Simulation summary

* MnN (space group Cccm): a test of r2SCAN's magnetic order (no splitting calculated) average altermagnetic splitting ⟨ΔE⟩ from HSE06 0.000 eV
* LaCo4Ni (space group Cmmm): r2SCAN maximum local magnetic moment 1.86 μB, saturation magnetisation μ_0M_s 0.87 T, absolute DOS spin polarization at E_F 62 %, E(lowest non-FM order) − E(FM) 12 meV per magnetic atom